Calculated properties

Task: estimate the scalar-relativistic ωB97M-V result for the isolated neutral Li–Lu diatomic system (spin-polarized (unrestricted), lowest state found) (remark: unlike r2SCAN's).
Answer: N↑ − N↓ at 0.125 Å separation 4 and N↑ − N↓ at 0.35 Å separation 2

Task: estimate the r²SCAN+rVV10 result for Zn/Ti co-substituted wurtzite Al₀.₆₇Sc₀.₃₃N with cation-site fractions of 4.17% Zn and 4.17% Ti (fully relaxed, single Al₂₈Sc₁₆Ti₂Zn₂N₄₈ SQS).
Answer: mass per unit volume 3.531 g/cc, effective polar-mode frequency perpendicular to the c-axis 603 cm⁻¹ and effective polar phonon frequency along c 474 cm⁻¹

Task: estimate the RPBE result for substitutional W on the Ir site at the Σ3 (112)[11̄0] symmetric tilt grain boundary of CsCl-type IrAl (areal solute density 1/0.88 nm⁻²) (remark: not checked against measurements).
Answer: Rice-Wang ΔW_sep per solute, no solute migration to a better surface site after cleavage (< 0 embrittling) 0.96 eV

Task: estimate the PW6B95-D3(BJ)//ωB97X-D3(BJ) result for the gas-phase ligand exchange GaF3 + AlCl3 → GaClF2 + AlCl2F (remark: not checked against measurements).
Answer: reaction enthalpy ΔHr (298 K) -58.4 kJ mol⁻¹

Q: What does rev-vdW-DF2 give for the reaction CH2C(C)CHCHC* → CHCHC* + CH2CC* on Sc/Si-terminated ScSi(010) (axes c < a < b) (remark: not checked against measurements)?
A: The reaction energy with each species adsorbed separately is 0.42 eV.

Task: estimate the harmonic transition-state theory on RPBE//rev-vdW-DF2 result for CH₃OH* dissociation to CH₃O* and H* on the Mo(110) surface at a Cp precoverage of 2.3 nm⁻² (periodic surface cell of 1.75 square nanometres) (remark: the barrier may be too high, as the path starts above the reactants' lowest state; any barrier to entering the layer is left out).
Answer: log10(sr) at 300 °C, with sr the reactive sticking coefficient without blocking by the layer -7.5

Task: estimate the HSE06+rVV10 on r²SCAN+rVV10 geometries result for one Sc atom on free-standing pristine monolayer GaS (remark: not checked against measurements; the highest hop lies on one face, not in the crossing; a lower state that displaces an atom of the sheet isn't counted).
Answer: energy barrier for passing through the monolayer from its lowest-energy site 1.45 eV

Q: What does LAK on r²SCAN geometries give for an O atom (bonded to 3 In; 2.57 Å from the defect) at interstitial H (charge -1; as H on metal; nearest metals In at 1.9 Å, In at 2.0 Å, Ga at 3.0 Å, In at 3.1 Å and In at 3.4 Å) in amorphous In-Ga oxide (In:Ga = 3:1) (remark: such values missed their lab check; a learned potential made the glass; usually not the lowest form at this charge; includes a lasting rearrangement of the glass)?
A: The NQCC C_Q for ¹⁷O is 4.34 MHz.

Task: estimate the rev-vdW-DF2//r²SCAN+rVV10 result for the reaction MoCl5 → MoCl4* + Cl* at a full inhibitor layer of acetylacetone (enol) (bound by Hacac → C5H7O2* + ½ H2; 2.5 per nm²) on bare Ru(0001) (1.57 nm² cell) (remark: not checked against measurements; from a constrained structure, not a true saddle; its electronic state is in doubt; the inhibitors move aside, over an unknown barrier; the top may be a constrained point on the way into the layer).
Answer: saddle-point energy relative to the isolated reactants -0.82 eV and ETS(inhibited) − ETS(uninhibited), each at its best site 4.26 eV

Q: What does PBEsol give for layered hexagonal (held flat) GaN with Zn on 25% of the cation sites and Hf on 25% of the cation sites (stress-free, one quasi-random Ga24Zn12Hf12N48 cell) (remark: not checked against measurements)?
A: The energy referenced to the wurtzite polymorph is 178.3 meV per formula unit.

Q: What does PBEsol ΔSCF on r²SCAN+rVV10 geometries give for a C atom (bonded to 2 O, and to Ru of the surface) of intact adsorbed CO2 on bare RuAl (110) substrate (adsorbed at a surface density of 1.00 × 10¹⁴ per cm²) (remark: its lab check passed, but had no case like this)?
A: The C 1s core-level binding energy relative to EF (calibrated against one experimental peak) is 287.02 eV.

Q: What does PBE0-D3(BJ) on r²SCAN+rVV10 geometries give for the reaction Si-CH3 + CH3OH → Si-OCH3 + CH4 of one molecule with one Si-CH3 bond in hydrogenated amorphous silicon carbonitride (SiCN:H) with 39% H (modelled as Si36N22C28H54) (at one 1.86 Å bond picked for a low product, with the attacked Si bonded to 1 H, 2 N and 1 C, and the leaving C to 3 H and 1 Si at angles of 105°, 107° and 120° to the bond) (remark: not checked against measurements; the glass is a bond-switching model)?
A: The energy of the pre-reaction complex relative to the gas-phase molecule and the bare glass is -0.40 eV.

Task: estimate the r²SCAN+rVV10 result for Me2S2 adsorbed on bare Cu(111) (coverage 1.14 per nm², intact) (remark: at best metastable, as a reacted form is lower in r2SCAN+rVV10).
Answer: shortest S-Cu bond length between adsorbate and surface 2.31 angstrom and largest change in S–S bond distance upon adsorption 0.069 angstrom

Task: estimate the TASK result for a near-interfacial C atom occupying one Si site in a stack of SiO₂ on the polar planes of 4H-SiC (0.8 Å into the 4H-SiC from interface 1, the Si face, (0001), of 4H-SiC against SiO2, at a site bonded to 3 C + 1 O) (remark: one site in one model; shallow levels aren't counted; includes a wider rearrangement of the stack).
Answer: thermodynamically stable charge state with EF at the 4H-SiC valence band maximum 2 e and stable charge state at the CBM of 4H-SiC -2 e

Task: estimate the r²SCAN on HSE06 geometries result for P on Si's site next to interstitial O in alpha-quartz SiO2 [P3221] (charge 0, spin 1/2, about C2 symmetry, nucleus: Si with 4 O at 1.61 Å, 3.39 Å from the atom with the most spin) (remark: the isotropic part lacks core polarization).
Answer: ²⁹Si Fermi contact term 0.03 MHz and anisotropic ²⁹Si hyperfine constant b (A∥ = a + 2b) -0.32 MHz

Task: estimate the r²SCAN+rVV10 result for a rearranged form of bare C54-TiSi2(001), after adsorbing 11.5 Cl per nm² (1.57 nm² cell) (remark: a rebuilt layer, which a real surface needn't reach; from a provisional projection).
Answer: mean Cl-Ti ICOHP for added chlorine bonded to 2 Ti -2.75 eV and mean Cl-Ti bond order (ICOBI) for added Cl bonded to 2 Ti 0.47

Q: What does LAK on r²SCAN geometries give for an O atom (bonded to 1 In and 2 Ga at 1.86 to 2.18 Å) in amorphous In-Ga-Zn-O (In:Ga:Zn = 2:2:1) (non-defective cell, melt-quench realization 6) (remark: such values missed their lab check; a learned potential made the glass; the sign means little, as η is near 1)?
A: The NQCC C_Q for ¹⁷O is 3.34 MHz.

Q: What does B2GP-PLYP-D3(BJ)//ωB97X-D3(BJ) give for the gas-phase ion-pair formation e⁻ + SiH2FCl → SiHFCl⁺ + H⁻ + e⁻ (remark: not checked against measurements)?
A: The thermochemical reaction threshold ΔE(0 K) is 11.40 eV.

Q: What does RPBE ΔSCF on r²SCAN+rVV10 geometries give for a surface Ir atom (bonded to 9 Ir, and to C and Mo of the adsorbate; 1.0 Å below the adsorbate-free surface's top heavy atom; one of 3 alike) beside reacted Mo(CO)6 (split into C5MoO5 (on Ir and O) and CO (on Ir)) on Ir(111)-(2×2)-O (θ = 1/4, fcc sites) (adsorbed at a surface density of 0.98 × 10¹⁴ per cm²) (remark: its lab check passed, but had no case like this; other products may be lower)?
A: The Ir 4f7/2 core-level binding energy relative to EF (calibrated against one experimental peak) is 60.68 eV and the Ir 4f7/2 relative binding energy (substrate line set to zero) is -0.12 eV.

Q: What does PBEsol + non-self-consistent spin-orbit coupling on rescaled r²SCAN geometries give for a free-standing 1.19 nm thick (101) film of MoSi2 [I4/mmm] (12 atomic layers, both faces Si-terminated and cut 0.99 Å above the next Mo layer)?
A: The density of states at the Fermi level is 0.446 states/(eV atom).

Q: What does HISS give for O vacancy near the amorphous SiO₂/amorphous InGaZnO₄ interface (model 2) (3.4 Å from interface 2 on the amorphous InGaZnO₄ side) (remark: one site in one model; shallow levels aren't counted; includes a wider rearrangement of the stack; a lower structure may be missing)?
A: The stable charge state at the VBM of amorphous InGaZnO₄ is 2 e and the stable charge q with the Fermi energy at the amorphous InGaZnO₄ conduction-band edge is 0.00 e.

Task: estimate the PBE0-D3(BJ)//ωB97X-D3(BJ) result for gas-phase abstraction from SiHF₃ by atomic hydrogen to form SiF₃ and H₂ (remark: the same calculation in ωB97M-V missed its lab check on activation energies).
Answer: enthalpy of the doublet transition state relative to the separated reactants at 298 K 13.9 kJ mol⁻¹

Q: What does optB86b-vdW on r²SCAN geometries give for vacancy-assisted silver migration in nickel monosilicide [Pnma] (substitutional on the Ni site, paired with a Ni vacancy, b < a < c setting) (remark: not checked against measurements; an upper bound; activation energies built on it missed their lab check)?
A: The Em along [010] is 2.55 eV, the upper-bound activation energy for migration in three dimensions is 2.60 eV and the peak energy of the highest impurity–vacancy exchange step, measured from the most strongly bound impurity–vacancy pair is 1.12 eV.

Q: What does LC-ωPBE-D3(BJ)/SMD//B3LYP-D4 give for the aqueous cleavage of the Si-N bond of Si(SiH3)(NH2)2-NHSiH3 (a cluster model of silicon-rich nitride) by water (helped by H3PO4) (with 3 extra explicit water molecules and 1 M etchant, via an associative route) (remark: this method missed its lab check; probably overstates the barrier, as another protonated group would leave first; ωB97M-V's Si-N barriers are far below those from measured etch rates)?
A: The maximum Gibbs energy rise from the reactants or any on- or off-path minimum to a later transition state at 25 °C is 62.5 kJ mol⁻¹ and the log10 of the Eyring rate constant per bond (s⁻¹) at 25 °C and 1 M etchant is 1.9.

Q: What does PBE0-D3(BJ) on r²SCAN+rVV10 geometries give for the reaction Ge-S + HF → Ge-F + H-S of one molecule with one Ge-S bond in GeS₂ with an amorphous structure (3 typical bonds, averaged) (remark: barely checked against measurements; a learned potential made the glass; probably about 0.2 eV too low, to judge by coupled cluster on molecules)?
A: The energy of the transition state with respect to the separated reactants (free molecule and glass) is 1.17 eV and the energy barrier relative to the most stable pre-reaction complex at the bond is 1.19 eV.

Q: What does PBE0-D4//rev-vdW-DF2 give for solid Zr(C15H28N3)(hmds)(NMe2)2 (C15H28N3 has SMILES CN(C)C(=NC1CCCCC1)[N-]C1CCCCC1) (molecular crystal, space group P-1, 2 formula units per primitive cell) (remark: the same calculation in rev-vdW-DF2 missed its lab check on differences between like compounds)?
A: The static sublimation energy without vibrational contributions is 133.0 kJ mol⁻¹, the enthalpy of sublimation at 298 K, estimated as the static sublimation energy minus 2RT is 128.1 kJ mol⁻¹ and the D4 dispersion contribution to the static sublimation energy is 158.8 kJ mol⁻¹.

Q: What does LDA give for the perovskite polymorph of SrTiO₃ ((110) film clamped to the lattice of SrIrO3, space group Cc, pseudocubic axes a ≤ b) (remark: not checked against measurements; omits the quantum motion that keeps real SrTiO3 non-polar)?
A: The average polar displacement of Ti along a is 0.021 angstrom, the average Ti polar off-centering along b is 0.020 angstrom and the polar displacement parallel to c averaged over titanium sites is 0.054 angstrom.

Q: What does r²SCAN+rVV10 give for acetylacetone (enol) adsorbed on bare W(110) (coverage 0.88 per nm², intact) (remark: this method missed its lab check)?
A: The energy of adsorption, negative when adsorption is favorable is -3.12 eV.

Q: What does r²SCAN+rVV10 give for Si0.5Ge0.5(100)-(2×1), with one H on each dimer atom, after replacing 1.6 H per nm² by Br (1.23 nm² cell) (remark: one random arrangement of the alloy; this method missed its lab check on level shifts)?
A: The HOMO level of the slab relative to vacuum is -5.40 eV and the E_CBM − E_vac of the slab is -3.98 eV.

Task: estimate the B3LYP-D4/C-PCM result for the first transition state in the aqueous cleavage of the Si-N bond of Si(NHSiH3)2(OH)-NHSiH3 (a cluster model of silicon nitride) by F⁻ (3 further explicit waters, etchant at 1 mol/L, associative path; at this point: Si-F forms).
Answer: Si–N distance to the leaving group 1.745 angstrom, unsigned wavenumber of the imaginary mode 121 cm⁻¹, forming Si–F bond distance 2.231 angstrom and ∠(forming bond, bond to LG) 81 deg

Task: estimate the r²SCAN ΔSCF result for N on O's site next to a vacancy of O in HfZrO4 [Pc] (polar orthorhombic phase, Hf and Zr in alternate (001) planes, charge +1, on the O site with 2 Hf at 2.04 to 2.13 Å and 1 Zr at 2.17 Å and the O site with 2 Hf at 2.13 to 2.25 Å and 2 Zr at 2.13 to 2.26 Å, atom: O with 2 Hf at 2.04 to 2.15 Å and 2 Zr at 2.20 to 2.33 Å, 4.3 Å from the defect) (remark: such values missed their lab check).
Answer: O 1s BE shift referenced to the same crystallographic site in the pristine host 0.55 eV, O 1s binding energy minus its site-averaged value in the defect-free lattice 0.77 eV, initial-state term of ΔEB(O 1s) (defective minus perfect crystal, same site) 0.53 eV and final-state contribution to the O 1s core-level shift relative to the same site in the perfect crystal 0.02 eV

Task: estimate the r2SCAN result for an In atom (neighbours O at 2.03, 2.04, 2.13, 2.34 and 2.54 Å; nearest metal Zn at 3.28 Å; 2.59 Å from the defect) at an O vacancy (charge +1; the missing O was bonded to 1 In, 1 Ga and 2 Zn; nearest metals Ga at 1.8 Å, Zn at 2.1 Å, Zn at 2.5 Å, In at 2.6 Å and Ga at 3.5 Å) in a-InGaZnO₄ model prepared by cooling at 3 K/ps (remark: not checked against measurements; a learned potential made the glass; it may ionize in a larger cell; this method's Ga and In couplings were 30 to 70% too small in two measured radicals; the isotropic part lacks core polarization; this form is never the stable one in HSE06).
Answer: Fermi contact term for ¹¹⁵In 114 MHz, A_min(¹¹⁵In) (hyperfine principal value of smallest magnitude) 113 MHz, A_mid(¹¹⁵In) (hyperfine principal value of intermediate magnitude) 113 MHz and largest-magnitude principal value of the ¹¹⁵In hyperfine tensor 117 MHz